Crystal, Case, Functional, Shortest Pd-Pd distance in the cluster [Å], Shortest interatomic distance to Cu in the surface [Å], Total Bader charge of the cluster [e], Cluster net spin magnetic moment from Hirshfeld analysis [Bohr magnetons], Energy to detach the cluster from the support with its shape held frozen (positive if bound) [eV]
a 2-atom Pd cluster on Cu(111), lowest flat-lying form, r2SCAN+rVV10, 2.69, 2.45, -0.38, 0.0, 6.09